Calculated properties

## hydroxylated (101) face of α-cristobalite SiO$_{2}$ with 4.9 OH nm⁻² present as single silanols, band of the antisymmetric Hf-O stretch of OH bonded to Hf (one mode per cell) at the reacting site before the step Hf-O-H* + SiH3(NiPr2) → Hf-O-SiH3* + HNiPr2 (earlier: HfCl4 binds at O-H and loses Cl as HCl, then H2O replaces the grafted group's Cl with OH, releasing HCl (three times)), in-plane cell area of 1.6 nm²
rev-vdW-DF2 results
mean length of the stretching bonds: 2.037 Å

## otherwise H-covered Si(110), band of the Si-H stretch of SiH3 bonded to Ge (2 modes per cell) at the reacting site after the step SiH4(g) → SiH3* + H* (at two bonded surface atoms (bare Ge and bare Ge)), 1.3 nm² cell
rev-vdW-DF2 results
remark: the product may have lower forms
mean length of the stretching bonds: 1.497 Å